First-principles data

Compound & Symmetry & System & Method & Remark & Result \\
\hline
rhombohedral Fe3Mn3Pt2 & R-3m & - & r²SCAN & not the ground state & net magnetic moment 2.59 μB per atom \\
LaPd4Al3 & C2/m & -2% biaxial strain in the (0001) plane & r²SCAN & - & longest distance from La to its first shell of neighbours 3.147 Å; strain normal to the (0001) plane 2.165 % \\